{"compound": "gas-phase dissociative electron attachment e⁻ + GaMe2(Me-amd) → GaMe(Me-amd)⁻ + CH3", "system": "Me-amd: N,N'-dimethylacetamidinato", "method": "PBE0-D3(BJ)//ωB97X-D3(BJ)", "remark": "not checked against measurements", "thermochemical onset at 0 K [eV]": 2.48}
{"compound": "the gas-phase reaction TiF4(NHMe2) → TiF4 + HNMe2", "method": "a collision-limit estimate on ωB97M(2)//PBE0-D3(BJ)", "remark": "not checked against measurements", "upper-limit estimate of log10(k_∞ / s⁻¹) at T = 200 °C": 7.6, "upper-limit estimate of log10(k_∞ / s⁻¹) at T = 300 °C": 9.5, "upper-limit estimate of log10(k_∞ / s⁻¹) at T = 400 °C": 10.7}
{"compound": "amorphous Al₂O₃ bearing 7.2 OH groups per square nanometer", "system": "surface O atom (bonded to 2 H and Al; 0.1 Å below the adsorbate-free surface's top heavy atom) beside reacted HCl (split into Cl (on Al) and H (on O)), coverage 0.90 per nm²", "method": "HSE06 ΔSCF on r2SCAN+rVV10 geometries", "remark": "its lab check passed, but had no case like this; one small patch, and a learned potential made the glass; the surface is metastable, as it has a lower form; other products may be lower", "O 1s core ionization energy (relative to the vacuum level of the surface with no adsorbate, calibrated using one experimental peak) [eV]": 540.71, "O 1s BE shift from the substrate signal [eV]": 4.72}
{"compound": "gas-phase dissociation AsCl2(OEt)⁻ → AsCl(OEt)⁻ + Cl", "method": "ωB97M-V//ωB97X-D3(BJ)", "remark": "not checked against measurements", "energy of dissociation at 0 K [eV]": 3.39}